DFT results

TiTaGe2 in Amm2 | GGA-PBEsol | density of states N(E) averaged over approximately EF ± 0.2 eV 0.476 states/eV per atom | Fermi-surface average of vF 5.795 10⁵ m/s | Hill shear modulus 48.19 GPa | Hill-averaged Young's modulus 131.1 GPa | Poisson's ratio (Hill) 0.360 | longitudinal sound velocity vl (polycrystalline) 4.787 km/s
α-chromium (1 1 0), 10.0-Å-thick slab | GGA-PBE (remark: doubtful) | density of states N(E) averaged over approximately EF ± 0.2 eV 0.998 states/eV per atom
LiAlPI in R3m | WC (remark: doubtful) | density of states N(E) averaged over approximately EF ± 0.2 eV 0.140 states/eV per atom
tantalum (0 0 1) in Im-3m, 4.9-Å-thick slab | rVV10 | density of states N(E) averaged over approximately EF ± 0.2 eV 0.794 states/eV per atom
TaWMo in P3m1 | GGA-PBEsol | density of states N(E) averaged over approximately EF ± 0.2 eV 0.471 states/eV per atom
copper disulfide (0 0 1) in Pa-3, 8.6-Å-thick slab | GGA-PBEsol | density of states N(E) averaged over approximately EF ± 0.2 eV 0.625 states/eV per atom
Au3Cd2 in C2/m | revPBE | density of states N(E) averaged over approximately EF ± 0.2 eV 0.253 states/eV per atom
MnFeNi (1 1 0) in Pmmm, 6.0-Å-thick slab | r²SCAN | density of states N(E) averaged over approximately EF ± 0.2 eV 0.895 states/eV per atom | spin polarization near the Fermi level -43.18 % | largest local magnetic moment (spin contribution) 3.627 Bohr magnetons
PtAuSn8 in C222 | r²SCAN (remark: doubtful) | density of states N(E) averaged over approximately EF ± 0.2 eV 0.387 states/eV per atom
Ni2GeSi in P21, (100) surface, 18.2 Å film | r²SCAN | density of states N(E) averaged over approximately EF ± 0.2 eV 0.361 states/eV per atom
HfZr2CN2 in P-3m1 | GGA-PBE | density of states N(E) averaged over approximately EF ± 0.2 eV 0.282 states/eV per atom
PdPt5Ge3 (0 1 0) in Amm2, 5.8-Å-thick slab | GGA-PBEsol | density of states N(E) averaged over approximately EF ± 0.2 eV 0.530 states/eV per atom
NbWN2I2 in Cm, two-dimensional crystal, thickness 1 layer | LDA (remark: doubtful: the cells may differ in a second way, such as a distortion that only some of them made, so their differences needn't come from the stated change) | density of states N(E) averaged over approximately EF ± 0.2 eV 0.417 states/eV per atom
Cu4Zn (1 1 0) in I4/m, 8.2-Å-thick slab | rSCAN | density of states N(E) averaged over approximately EF ± 0.2 eV 0.309 states/eV per atom
Hf2Ga in I4/mcm | GGA-PBEsol | density of states N(E) averaged over approximately EF ± 0.2 eV 0.957 states/eV per atom
dhcp potassium (10-10) in P63/mmc, 4.1-Å-thick slab | GGA-PBEsol | density of states N(E) averaged over approximately EF ± 0.2 eV 0.821 states/eV per atom
C49 zirconium disilicide | AM05 | density of states N(E) averaged over approximately EF ± 0.2 eV 0.236 states/eV per atom
4H-silver (10-10), 9.9-Å-thick slab | SCC-DFTB (tight binding) | density of states N(E) averaged over approximately EF ± 0.2 eV 0.358 states/eV per atom
TiNiSi2 in Pmmn | GGA-PBEsol | density of states N(E) averaged over approximately EF ± 0.2 eV 0.341 states/eV per atom
WMo2 (0001) in P-3m1, 8.2-Å-thick slab | r²SCAN | density of states N(E) averaged over approximately EF ± 0.2 eV 0.776 states/eV per atom
PdNiGe2 (1 0 0) in Pmn21, 5.3-Å-thick slab | GGA-PBE | density of states N(E) averaged over approximately EF ± 0.2 eV 0.448 states/eV per atom
HfTaSi2 (11-20) in R-3m, 5.5-Å-thick slab | GGA-PBEsol | density of states N(E) averaged over approximately EF ± 0.2 eV 0.686 states/eV per atom
Fe2CoNi (1 1 0) in Pmmm, 4.0-Å-thick slab | LDA | density of states N(E) averaged over approximately EF ± 0.2 eV 1.040 states/eV per atom | spin polarization near the Fermi level -61.15 % | largest local magnetic moment (spin contribution) 2.820 Bohr magnetons
Ag2CuAl in I-4m2 | GGA-PBEsol | density of states N(E) averaged over approximately EF ± 0.2 eV 0.312 states/eV per atom | Fermi-surface average of vF 9.997 10⁵ m/s